{"formula": "tetragonal Sr3SiO5 (110) with a Ruddlesden-Popper Ca3Ti2O7 (110) overlayer", "xc": "r²SCAN+rVV10 with HSE06 band edges", "Ev(Ca3Ti2O7) - Ev(Sr3SiO5) [eV]": -0.760, "Ec(Ca3Ti2O7) - Ec(Sr3SiO5) [eV]": -2.34}
{"formula": "Pt (111) in contact with B-type pentoxide-type Nb2O5 (110)", "xc": "r²SCAN+rVV10", "interfacial distance [Å]": 2.10}
{"formula": "fcc Al (100)/orthorhombic GeAsSe (001) interface", "xc": "r²SCAN+rVV10", "shortest interfacial contact distance [Å]": 2.45, "interface dipole [eV]": -0.492}
{"formula": "Al1 As1 S1 Zn1", "sg": "No. 160", "xc": "DFT-r2SCAN", "D_calc [g/cm3]": 3.89, "energy relative to competing phases [meV/atom]": 3, "cohesion energy [eV atom⁻¹]": 3.52}
{"formula": "tetragonal Na2HgO2 (001)/cubic Cs2SnCl6 (100) interface", "xc": "r²SCAN+rVV10", "separation work [J/m^2]": 0.198, "shortest interfacial contact distance [Å]": 2.95, "interface dipole [eV]": -0.0293}
{"formula": "cubic AlP (110)/orthorhombic perovskite NaMgF3 (010) interface, lattice match 2", "xc": "r²SCAN+rVV10", "separation work [J/m^2]": 0.679, "shortest interfacial contact distance [Å]": 1.74, "interface dipole [eV]": 1.77}
{"formula": "orthorhombic Ru5Si3 (010)/orthorhombic Ta5B6 (010) interface", "xc": "r²SCAN+rVV10", "shortest interfacial contact distance [Å]": 2.01}
{"formula": "Sn0.09375Ge0.90625/Sn0.0625Ge0.9375 heterojunction grown on Sn0.09375Ge0.90625(001)", "xc": "HSE06 with spin–orbit coupling", "Ec(Ge0.9375Sn0.0625) - Ec(Ge0.90625Sn0.09375) [eV]": 0.0214, "Ev(Ge0.90625Sn0.09375) - Ev(Ge0.9375Sn0.0625) [eV]": 0.0194, "calculated bandgap of Sn0.09375Ge0.90625 [eV]": 0.363, "calculated bandgap of Sn0.0625Ge0.9375 [eV]": 0.404}
{"formula": "P6/mmm YSi2(10-10) on I4/mcm Ta2Ni(101)", "xc": "r²SCAN+rVV10", "separation work [J/m^2]": 4.21, "shortest interfacial contact distance [Å]": 2.20, "contact potential difference V_CPD [eV]": 0.152}
{"formula": "Fe8Co2Ga", "sg": "C2/m", "case": "(310) surface", "xc": "DFT-r2SCAN", "γ_surf [J/m^2]": 2.52}
{"formula": "O1 Ti5", "sg": "No. 15", "xc": "DFT-r2SCAN", "formation energy from the elements [eV atom⁻¹]": -1.02}
{"formula": "hexagonal CdSe (10-10) with a hexagonal BeO (11-20) overlayer", "xc": "r²SCAN+rVV10 with HSE06 band edges", "Ev(BeO) - Ev(CdSe) [eV]": -2.71, "Ec(BeO) - Ec(CdSe) [eV]": 5.43}